Simulation summary

## Mg$_5$Se$_3$Te$_2$ (space group R3m, No. 160)
DFT (PBEsol) results
lowest optical phonon at the zone centre (negative if imaginary): 26.32 cm⁻¹
mean electronic relative permittivity: 5.191
long-wavelength refractive index (mean over directions): 2.278

## Sr$_2$SiGeO$_6$ (space group P2$_1$, No. 4)
MACE-MPA-0 (machine-learned potential) results
lowest optical phonon at the zone centre (negative if imaginary): 48.15 cm⁻¹

## TiAl$_2$MgO$_6$ (space group R3, No. 146)
DFT (PBEsol) results
lowest optical phonon at the zone centre (negative if imaginary): 241.8 cm⁻¹
mean electronic relative permittivity: 4.196
long-wavelength refractive index (mean over directions): 2.048
birefringence (extraordinary less ordinary index): -0.080

## Zn2CuAs (space group Fm-3m)
PET-OMat-S (machine-learned potential) results
lowest optical phonon at the zone centre (negative if imaginary): 42.59 cm⁻¹

## ZnCuZr$_2$ (space group P4/mmm, No. 123), in the unit cell of Zr$_2$AuZn
SevenNet-0 (machine-learned potential) results
lowest optical phonon at the zone centre (negative if imaginary): 60.82 cm⁻¹

## W$_2$CrCN$_2$ (space group C2, No. 5), at 5 GPa
DFT (r2SCAN) results
lowest optical phonon at the zone centre (negative if imaginary): 176.8 cm⁻¹

## Cd$_2$SnTl$_2$Te$_4$ (space group C2/m, No. 12)
PET-OMAD-S (machine-learned potential) results
lowest optical phonon at the zone centre (negative if imaginary): 30.29 cm⁻¹

## Ga$_4$Sb$_3$P (space group P-43m, No. 215), -4.5% [111] uniaxial strain, lateral dimensions fixed
DFT (PBEsol) results
lowest optical phonon at the zone centre (negative if imaginary): 49.29 cm⁻¹

## AlSr$_2$BaO (space group P4/mmm, No. 123)
SevenNet-0 (machine-learned potential) results
lowest optical phonon at the zone centre (negative if imaginary): 60.80 cm⁻¹

## CaB$_2$GeO$_6$ (space group R-3, No. 148)
PET-OMat-S (machine-learned potential) results
lowest optical phonon at the zone centre (negative if imaginary): 172.7 cm⁻¹
mean lattice thermal conductivity at 300 K: 9.965 W/(m K)
lattice thermal conductivity across the c axis at 300 K: 11.49 W/(m K)
lattice thermal conductivity along the c axis at 300 K: 6.904 W/(m K)
mean lattice thermal conductivity at 300 K with a single isotope of each element: 10.16 W/(m K)

## AlGaB$_3$N$_5$ (space group R3m, No. 160)
SevenNet-l3i5 (machine-learned potential) results
lowest optical phonon at the zone centre (negative if imaginary): 124.5 cm⁻¹

## Zn$_3$CdO$_4$ (space group R-3m, No. 166)
MACE-MPA-0+D3(BJ) (machine-learned potential) results
lowest optical phonon at the zone centre (negative if imaginary): 79.42 cm⁻¹

## GaAl$_2$Zn$_3$Ir$_6$ (space group Immm, No. 71), [001]–[010] shear strain: +1.2%
DFT (PBEsol) results
lowest optical phonon at the zone centre (negative if imaginary): 81.45 cm⁻¹

## ZnCdBe$_2$Te$_4$ (space group I-4, No. 82)
DFT (PBEsol) results
lowest optical phonon at the zone centre (negative if imaginary): 55.07 cm⁻¹
mean electronic relative permittivity: 8.313
mean lattice thermal conductivity at 300 K: 9.197 W/(m K)
lattice thermal conductivity across the c axis at 300 K: 9.656 W/(m K)
lattice thermal conductivity along the c axis at 300 K: 8.279 W/(m K)
mean lattice thermal conductivity at 300 K with a single isotope of each element: 9.558 W/(m K)

## SnHf$_3$O$_8$ (space group P-43m, No. 215)
DFT (LDA) results
lowest optical phonon at the zone centre (negative if imaginary): 119.6 cm⁻¹

## RuSr$_2$H$_6$ (space group Fm-3m, No. 225), ε$_{biax}$ = +1% in the (001) plane
DFT (r2SCAN) results
lowest optical phonon at the zone centre (negative if imaginary): 131.6 cm⁻¹
mean electronic relative permittivity: 3.978
long-wavelength refractive index (mean over directions): 1.994
birefringence (extraordinary less ordinary index): -0.004

## InSr$_2$O$_3$F (space group P4/nmm, No. 129)
SevenNet-0 (machine-learned potential) results
lowest optical phonon at the zone centre (negative if imaginary): -70.23 cm⁻¹

## Mo$_2$TiSiC$_4$ (space group P3m1, No. 156)
SevenNet-l3i5 (machine-learned potential) results
remark: doubtful: it relaxed to a cell whose proportions differ from the given one's by over 8%
lowest optical phonon at the zone centre (negative if imaginary): 84.32 cm⁻¹

## CuAl2-type Ta2Ni (space group I4/mcm), +3% biaxial strain in the (001) plane, other dimensions held
DFT (r2SCAN) results
lowest optical phonon at the zone centre (negative if imaginary): 67.43 cm⁻¹

## Zn$_3$PI$_3$ (space group Pm, No. 6), ε_[100] = -1.2%, uniaxial
DFT (PBEsol) results
lowest optical phonon at the zone centre (negative if imaginary): 35.21 cm⁻¹
mean electronic relative permittivity: 6.190
long-wavelength refractive index (mean over directions): 2.488

## KH$_2$I (space group Pmmn, No. 59)
SevenNet-l3i5+D3(BJ) (machine-learned potential) results
remark: doubtful: it relaxed to a cell whose proportions differ from the given one's by over 8%
lowest optical phonon at the zone centre (negative if imaginary): -103.2 cm⁻¹

## CdKRbO$_2$ (space group I4mm, No. 107)
MACE-MPA-0 (machine-learned potential) results
lowest optical phonon at the zone centre (negative if imaginary): 63.17 cm⁻¹

## AlGa$_3$PAs$_3$ (space group P3m1, No. 156), ε$_{biax}$ = +1% in the (0001) plane
DFT (r2SCAN) results
lowest optical phonon at the zone centre (negative if imaginary): 53.19 cm⁻¹

## Cd$_3$S$_2$Se (space group Immm, No. 71), at 1 GPa
DFT (r2SCAN) results
lowest optical phonon at the zone centre (negative if imaginary): 63.94 cm⁻¹